Simulation summary

| crystal | symmetry | method | remark | excess enthalpy over a mechanical mixture of Pm-3m KTaO3 and Pm-3m LiTaO3 [meV/atom] |
|---|---|---|---|---|
| KLiTa2O6 | Fm-3m | RPA@r2SCAN | doubtful: the cell and its end members may not have kept one structure | -1.566 |